First-principles data

When sodium hexafluoroantimonate in #225 (gap: HSE06, wavelength: 589, thickness: 500) is calculated with r2SCAN with independent particles and HSE06's gap, the IPA optical dielectric constant is 1.75.